Calculated properties

Within DFT-r2SCAN, TiFe₄Au (F-43m, cubic) (remark: doubtful) is found to have a density of electronic states g(E) within roughly 0.4 eV on either side of the Fermi level of 0.645 states/eV per atom, a spin polarization around the Fermi energy of -50.36 % and a highest spin moment of any atom of 2.679 μ_B.
TiTaVNbO₈ (Pmm2, orthorhombic) was studied in optB88-vdW, where its volume equals 18.3 Å³ per atom.
Within GFN1-xTB (tight binding), GeSi₂N₄ (Pm, monoclinic) is found to have a volume of 11.8 Å³ per atom.
A Sn-for-vanadium substitution in Sr₂VN₃ (C2/c, monoclinic) (on 1 of 4 sublattice sites) was studied in DFT-r2SCAN, where its substitution energy E_sub equals 6.06 eV.
Ce₂TeSeF₂ (P4mm, tetragonal) was studied in DFT-PBEsol, where its volume equals 20.5 Å³ per atom.
A C-for-N substitution (next to 3 Hf and 3 V) in HfV₃Ga₂N₂ (P3m1, trigonal) (on 1 of 8 sublattice sites) was studied in DFT-PBEsol, where its substitution energy E_sub equals 1.34 eV.
Within DFT-HSE06, an Au-for-Al substitution in gamma′-trinickel aluminide (on 1 of 8 sublattice sites) is found to have a density of electronic states g(E) within roughly 0.4 eV on either side of the Fermi level of 0.290 states/eV per atom, a spin polarization around the Fermi energy of -13.70 % and a highest spin moment of any atom of 0.604 μ_B.
Within DFT-r2SCAN, the (001) face of Pd₄Ag (Immm, orthorhombic) (thickness t = 13.8 Å) is found to have a density of electronic states g(E) within roughly 0.2 eV on either side of the Fermi level of 1.658 states/eV per atom.
Ga substituting for Al in Ti3Co4Al (P4/mmm) (1 in 4) was studied in DFT-r2SCAN, where its density of electronic states g(E) within roughly 0.4 eV on either side of the Fermi level equals 0.397 states/eV per atom, its spin polarization around the Fermi energy equals 81.66 %, its total spin magnetic moment of the cell equals 11.79 μ_B and its highest spin moment of any atom equals 1.201 μ_B.
Within HISS, a Ga-for-Al substitution (next to 6 Rh and 2 Ru) in RuRh₅Al₆ (Immm, orthorhombic) (on 1 of 12 sublattice sites) is found to have a density of electronic states g(E) within roughly 0.4 eV on either side of the Fermi level of 0.111 states/eV per atom.
An In-for-Ga substitution (site 1 of 3) in Ga₃As₂Sb (P2₁, monoclinic) (on 1 of 12 sublattice sites) was studied in DFT-HSE06, where its calculated maximum gap around the Fermi energy equals 0.769 eV and its calculated E_LUMO − E_HOMO equals 0.769 eV.
The (001) face of Pd₂B (Pnnm, orthorhombic) (thickness t = 7.8 Å) was studied in DFT (LDA), where its WF equals 5.33 eV.
In the lab, undoped MoO3 (Pnma) shows an optical gap of 3.1 eV (commercial sample, approximate, optical absorption edge). Within DFT-HSE06, a Ge-for-Mo substitution (site 2 of 2) in beta′-molybdenum trioxide (on 1 of 8 sublattice sites) is found to have a calculated maximum gap around the Fermi energy of 2.429 eV, a calculated E_LUMO − E_HOMO of 2.429 eV, a total spin magnetic moment of the cell of 2 μ_B and a highest spin moment of any atom of 0.739 μ_B.
Cu substituting for Ag in Ti8Co3Ag (P4/mmm) (1 in 4) was studied in DFT-PBEsol, where its substitution energy E_sub equals 0.08 eV.
Within DFT-HSE06, Gd₃GaO (C222, orthorhombic) is found to have a highest spin moment of any atom of 7.090 μ_B.
Within DFT-PBEsol, a Ti-for-Zn substitution (site 3 of 8) in zinc sulfide (P3m1, trigonal) (on 1 of 24 sublattice sites) is found to have a total spin magnetic moment of the cell of 1.953 μ_B and a highest spin moment of any atom of 1.308 μ_B.